Simulation summary

Compound & Space group & System & Functional & Remark & Result \\
\hline
gaseous IrCp(C2H4)(CO) & - & name: carbonyl(cyclopentadienyl)(ethylene)iridium & PBE0-D3(BJ)//ωB97X-D3(BJ) & not checked against measurements & vertical ionization energy 7.54 eV; adiabatic ionization energy 7.21 eV \\
cyclo[C(CH$_{2}$CH$_{3}$)CH$_{2}$CH$_{2}$CHCHCH](ads) on Ru(10-11) & - & - & rev-vdW-DF2 & this method missed its lab check & adsorption energy (negative if bound) -2.85 eV; formation energy (against CH4(g) and H2(g)) 4.78 eV \\
dried a-SiO$_{2}$ with strained, exposed Si atoms and 1.4 free OH groups per nm² & - & C atom (in C5H7O2; bonded to 3 H and C; C-C 1.49 Å) of reacted acetylacetone (enol) (split into C5H7O2 (on Si) and H (on O)), coverage 0.69 × 10¹⁴ cm⁻² & PBEsol ΔSCF on r2SCAN+rVV10 geometries & not checked against measurements; one small patch, and a learned potential made the glass; the surface is metastable, as it has a lower form; other products may be lower & core-level C 1s binding-energy shift (relative to C bonded to 3 H and C in gaseous Hacac, 1.50 Å from its heavy neighbour) 0.14 eV \\
gas-phase electron-impact dissociative ionization MoO$_{2}$Br$_{2}$ + e⁻ → O⁺ + MoOBr$_{2}$ + 2e⁻ & - & - & ωB97M-V//ωB97X-D3(BJ) & not checked against measurements & thermochemical threshold energy at 0 K 19.50 eV \\
CO2 adsorbed on Al/Rh-terminated RhAl(110) & - & - & optB88-vdW//rev-vdW-DF2 & the same calculation in rev-vdW-DF2 missed its lab check on binding energies & harmonic free energy of adsorption at 10 Pa (200 °C) 0.61 eV; harmonic free energy of adsorption at 10 Pa (300 °C) 0.86 eV; harmonic free energy of adsorption at 10 Pa (400 °C) 1.10 eV \\
glassy InGaZnO$_{4}$ & - & O atom (bonded to 1 In and 3 Zn; 3.85 Å from the defect) at interstitial H (charge -1; as a hydroxyl; nearest metals Zn at 2.4 Å, Ga at 2.4 Å, Zn at 2.5 Å, In at 2.7 Å and In at 2.8 Å) & HSE06 on r2SCAN geometries & such values missed their lab check; a learned potential made the glass; metals trap two of the electrons, and in HSE06 such forms are almost never as stable as charge +1 & quadrupole coupling C_Q of ¹⁷O -1.53 MHz \\
product complex of the gas-phase abstraction Ni(tmeda)Cl2 + SiH3 → Ni(tmeda)Cl + SiH3Cl & - & doublet; tmeda: tetramethylethylenediamine & r2SCAN-D4//ωB97X-D3(BJ) (ωB97X-V for some structures) & not checked against measurements & enthalpy at 298 K relative to the separated reactants -133.8 kJ/mol \\
gas-phase ion-pair formation e⁻ + ReO2(OMe) → ReO2⁻ + OCH3⁺ (rearranged) + e⁻ & - & - & CCSD(T)//ωB97X-D3(BJ) & not checked against measurements; some of this molecule's thresholds have a large triples correction & thermochemical threshold energy at 0 K 9.56 eV \\
wurtzite CdS & P6$_{3}$mc, no. 186 & substitutional Ti on the Cd site & r2SCAN+rVV10 & the spin is unsure & unpaired electrons (charge +2) 0.0; unpaired electrons (charge +1) 1; unpaired electrons (charge 0) 2; local moment on the Ti atom (charge +1, in its PAW sphere) 0.88 μB; local moment on the Ti atom (charge 0, in its PAW sphere) 1.56 μB \\
ZnO & - & defect pair of a Zn vacancy and a H interstitial, charge +1, spin 1, about Cs symmetry, nucleus: O with 4 Zn at 1.95 to 1.99 Å, 3.04 Å from the atom with the most spin, mean of 2 alike & DD-PBE0 on HSE06 geometries & - & isotropic ¹⁷O hyperfine coupling a -1.67 MHz; axial ¹⁷O hyperfine coupling b (A∥ = a + 2b) -3.15 MHz; quadrupole coupling eQVzz/h of ¹⁷O -0.71 MHz; net spin on the atom (in its Voronoi cell) 0.034 electrons \\
Ir(111), with a quarter layer of O in fcc hollows (2×2) & - & Br atom (bonded to Br, and to Ir of the surface) of intact adsorbed Br2, coverage 0.98 per nm² & r2SCAN ΔSCF on r2SCAN+rVV10 geometries & not checked against measurements; at best metastable, as a reacted form is lower & core-level Br 3d5/2 binding-energy shift (relative to Br bonded to Br in gaseous Br2, after adding the adsorbate-free surface's work function) -2.99 eV; initial-state part of the Br 3d5/2 shift (relative to Br bonded to Br in gaseous Br2, after adding the adsorbate-free surface's work function) 0.90 eV; final-state (screening) part of the Br 3d5/2 shift (relative to Br bonded to Br in gaseous Br2, after adding the adsorbate-free surface's work function) -3.89 eV \\
reaction YBr$_{3}$(g) + e⁻ → YBr$_{2}$⁻(g) + Br(g) & - & - & ωB97M-V//ωB97X-D3(BJ) & not checked against measurements & thermochemical threshold energy at 0 K 2.92 eV \\
wurtzite Al$_{0.75}$Sc$_{0.25}$N with charge-compensating vacancies on 2.08% of cation sites and 2.08% of N sites & - & σ = 0, single SQS configuration, Al$_{35}$Sc$_{12}$N$_{47}$ & DFT-PBEsol & the same calculation in r2SCAN+rVV10 missed its lab check & electromechanical coupling kt² 23.0 % \\
Ca-doped tetragonal (P42/nmc) ZrO$_{2}$ with Ca on 3.12% of cation sites and compensating vacancies on 1.56% of O sites & - & epitaxially strained to the (111) plane of the polar phase at +3% biaxial strain, in its own lowest-energy orientation, single Zr$_{31}$CaO$_{63}$ SQS & DFT-PBEsol & not checked against measurements; the tetragonal cell is distorted, and is tetragonal only on average & mean optical permittivity 5.39 \\
gas-phase dissociative electron attachment e⁻ + InH2(OiPr) → InH(OiPr) + H⁻ & - & - & B2GP-PLYP-D3(BJ)//ωB97X-D3(BJ) & not checked against measurements & thermochemical threshold energy at 0 K 2.32 eV \\
reactant complex of the gas-phase reaction Ru(C2H5)Cp(CO) + cyclo[NHSiH2NHSiH2] → RuH(cyclo[NSiH2NHSiH2])(C2H5)Cp(CO) & - & singlet; second reactant: a molecular model of a silazane ring of two Si; surface modeled: silicon nitride & ωB97M-V//ωB97X-D3(BJ) & not checked against measurements; a structure keeps a stray imaginary mode & enthalpy at 298 K relative to the separated reactants -106.1 kJ/mol \\